DFT results

MgCu2SiSe3Te (Cm) by r²SCAN+SOC => mean electron mass 0.16 electron masses
HfTi2N (Cmmm) by GGA-PBEsol => energy of formation -1.11 eV per atom
SrCaNb2O6 (100) (I-42m), film thickness 8.4 Å by HSE06 hybrid DFT => work function 2.58 eV
Ga7P3Sb4 (Cm), B dopant on a Ga site (site 1 of 7), substitution level 1/21 by r²SCAN+D3(BJ)-ATM (remark: doubtful: it includes the strain energy of another functional's geometry) => substitution energy 1.13 eV